monoclinic ordered InP0.4Sb0.6 (space group Cm), neutral Sb-on-In antisite defect (site 3 of 5), pure-element reservoirs, 40-atom supercell | r²SCAN+D4 | E_form: 1.7 eV
monoclinic Al7Ni2Co5 (space group C2/m), neutral Co-on-Ni antisite defect, pure-element reservoirs, 28-atom supercell | DFT-HSE06 (remark: doubtful: it includes the strain energy of another functional's geometry) | E_form: 0.9 eV
tetragonal Cu2Ni9Cr (space group P4/mmm), neutral Cu-on-Ni antisite defect (site 1 of 4), pure-element reservoirs, 48-atom supercell | BEEF-vdW (remark: doubtful: it includes the strain energy of another functional's geometry) | E_form: 0.4 eV
TiTa5Al2C4 (space group P-3m1), neutral Ta-on-Al antisite, 48-atom cell, from the pure elements | r²SCAN+SOC (remark: doubtful: it includes the strain energy of another functional's geometry) | E_form: 1.2 eV
AlCu2Mn Heusler alloy, neutral Cu-on-Mn antisite defect, pure-element reservoirs, 32-atom supercell | DFT-PBEsol | E_form: 0.0 eV
monoclinic WNbCN (space group Cm), neutral W monovacancy (site 2 of 2), pure-element reservoirs, 24-atom supercell | DFT-r2SCAN | E_form: 4.2 eV
trigonal PbPoMnO6 (space group P312), neutral O monovacancy, pure-element reservoirs, 27-atom supercell | DFT-PBEsol | E_form: 0.6 eV
Ti3Pt3GeSi2 (space group Imm2), neutral Ti vacancy (site 2 of 2), 36-atom cell, from the pure elements | DFT-r2SCAN | E_form: 4.7 eV
orthorhombic ordered Ba0.75Sr0.25 (space group Cmcm), neutral Ba monovacancy (next to 4 Ba and 4 Sr), supercell of 32 atoms, under strontium-rich conditions | DFT-r2SCAN | E_form: 1.1 eV
tetragonal Co5CrAs (space group P4/mmm), neutral As-on-Co antisite defect (12-fold site), pure-element reservoirs, 28-atom supercell | DFT-PBEsol | E_form: 0.1 eV
monoclinic AlAg (space group P21/m), neutral interstitial O atom, supercell of 32 atoms, under silver-rich conditions | MACE-MPA-0 (machine-learned potential) | E_form: -3.4 eV
InAl3N3P (space group Pm), neutral Al vacancy (site 1 of 3), 32-atom cell, from the pure elements | r²SCAN+D3(BJ) | E_form: 6.5 eV